formula  space group  case  method  remark  quadrupole coupling eQVzz/h of ⁹¹Zr [MHz]  net spin on the atom (in its Voronoi cell) [electrons]
ordered Hf0.5Zr0.5O2  Pc, monoclinic  C_{O}-Ga_{Hf} associate, polar orthorhombic phase, Hf and Zr in alternate (001) planes, charge 0, spin 1/2, on the O site with 2 Hf and 1 Zr at a mean 2.11 Å, about C1 symmetry, nucleus: Zr with 7 O at 2.08 to 2.24 Å, 3.1 Å from the atom with the most spin  r²SCAN on HSE06 geometries  this charge is never the stable one  -34.1  0.012